DFT results

compound  space group  system  functional  result
ReFeP  Pnma  (010)-oriented surface, d_slab = 3.7 Å  TM  D(E) averaged from about 0.2 eV below to about 0.2 eV above EF 0.876 states/eV per atom; spin polarisation near the Fermi level -25.44 %; largest atomic spin magnetic moment 2.403 Bohr magnetons
Pt2Ni5Ga2  C2/m  (001)-oriented surface, d_slab = 11.0 Å  DFT-PBEsol  D(E) averaged from about 0.2 eV below to about 0.2 eV above EF 1.417 states/eV per atom
LaRh4Sn6  I-42m  (001)-oriented surface, d_slab = 9.6 Å  HSEsol  D(E) averaged from about 0.2 eV below to about 0.2 eV above EF 0.371 states/eV per atom
CoPdSn2  P-3m1  -  DFT-PBEsol  D(E) averaged from about 0.2 eV below to about 0.2 eV above EF 0.571 states/eV per atom; mean magnitude of the group velocity on the Fermi surface 6.218 10⁵ m/s